InBi3Se6 (space group R3m)
functional: Boltzmann equation in r2SCAN+rVV10
off-diagonal fraction κOD/κL at 300 K (BTE, r2SCAN): 17.22 %
average phonon broadening relative to mode frequency at 300 K from the BTE with the r2SCAN functional: 5.36 %
average κL at 300 K (BTE, r2SCAN): 1.00 W/m·K
r²SCAN+rVV10 κl,avg at T = 300 K and grain size d = 20 nm: 0.616 W/m·K